Simulation summary

1. YPdSn2 (P4/nmm): DFT-PBEsol mass density 8.068 g/cm3, mean distance to the closest neighbouring atom 2.911 Å, a-axis lattice constant 4.392 Å, c-axis length 9.233 Å, mean bond length between the Y site and its 12 nearest neighbours 3.175 Å
2. Mn3Se4 (P6_3/m), antiferromagnetic order between adjacent (0001) planes: SCAN (remark: doubtful: it includes the strain energy of another functional's geometry) total energy relative to the ferromagnetically initialized calculation -24.35 meV per Mn atom
3. TlSe-type InGaSe2: DFT-PBEsol cell volume per atom 24.5 Å3/atom
4. cubic KCdF3 (Pm-3m), fixed RbCdF3 cell: DFT-HSE06 mean distance to the closest neighbouring atom 2.413 Å, mean bond length between the K site and its 12 nearest neighbours 3.152 Å
5. TiCrIrZn (F-43m), moments aligned in the same direction: OFR2 magnetization M 0.75 μ_B/atom
6. Bi2S2Te (I4/mmm): PET-OMAD-S (machine-learned potential) formation energy per atom -0.17 eV per atom
7. BaSrZr2O6 (Amm2): SCAN theoretical lowest direct bandgap 4.082 eV
8. Mg4SSeTe2 (P-4m2): SevenNet-l3i5 (machine-learned potential) cell volume per atom 29.4 Å3/atom